Calculated properties

DFT (r2SCAN) run on amorphous InGaZnO4 (a-InGaZnO4), In atom (bonded to 6 O; 3.57 Å from the defect) at interstitial H (charge -1; as H on metal; nearest metals Zn at 1.6 Å, Zn at 1.7 Å, Zn at 3.0 Å, Ga at 3.1 Å and Zn at 3.2 Å) (remark: not checked against measurements; a learned potential made the glass; usually not the lowest form at this charge; without the cell's charged background, about 0.2 eV higher per unit of positive charge; with the core hole its sign may differ) finished: initial-state In 1s core-level binding energy shift relative to the In average in the defect-free film = -0.55 eV, In 1s binding energy shift without final-state effects, relative to the same atom in the absence of the defect = 0.04 eV